Simulation summary

Q: What does r2SCAN give for LuOI [P4/nmm]?
A: The formation energy is -2.91 eV per atom.

Task: estimate the r²SCAN+U result for Rb2NaCeI6 [Fm-3m].
Answer: volume per atom 47.9 Å³ per atom

Q: What does HSE06 give for ScInO3 [R3c]?
A: The calculated smallest direct gap is 4.44 eV.

Task: estimate the r²SCAN+U result for Cs2K2Ni3F10 [I4/mmm].
Answer: ρ 4.57 g/cc

Task: estimate the r2SCAN result for Pt3AlO2 [P-3m1].
Answer: volume per atom 12.1 Å³ per atom

Task: estimate the r2SCAN result for Li5AuO4 [C2/m].
Answer: ρ 4.83 g/cc, energy above the convex hull of competing phases -16 meV per atom and crystal binding energy relative to isolated atoms 3.93 eV per atom

Q: What does r²SCAN+rVV10 give for Y2C6Te3 [P-3m1]?
A: The net magnetization is 0.00 Bohr magnetons per atom.

Q: What does r2SCAN give for YBeSi [I4_1md]?
A: The net magnetization is 0.00 Bohr magnetons per atom.

Task: estimate the r²SCAN+U result for iron dioxide [C2/m].
Answer: formation energy -1.14 eV per atom

Q: What does r2SCAN give for Cu6Fe2SnS8 [P-4m2]?
A: The formation energy is -0.45 eV per atom.

Task: estimate the r2SCAN result for MnFeSi [Pnma].
Answer: formation energy -0.35 eV per atom

Q: What does r2SCAN give for distrontium cuprate [Immm]?
A: The ρ is 5.48 g/cc and the crystal binding energy relative to isolated atoms is 4.99 eV per atom.

Q: What does r2SCAN give for Ca2MgWO6 [P21/c]?
A: The bulk modulus B is 150 GPa.

Q: What does r2SCAN give for YMgIr4B4 [F222] (NM calculation)?
A: The ρ is 10.81 g/cc, the crystal binding energy relative to isolated atoms is 6.58 eV per atom and the DOS(E_F) is 0.305 per eV per atom.

Q: What does PBE+U give for FeCrSiO5 [C2/c]?
A: The highest magnetic moment on any atom is 3.91 Bohr magnetons, the J_s is 0.00 T and the ferromagnetic stabilization energy relative to the lowest competing magnetic order is -99 meV per magnetic atom.

Q: What does r²SCAN+U give for CuFeO(AsO4) [C2/c]?
A: The formation energy is -1.35 eV per atom.